compound & space group & functional & bulk modulus [GPa] \\
\hline
C2 Si5 Sn1 & Pmm2 & PET-OMAD-S (machine-learned potential) & 109 \\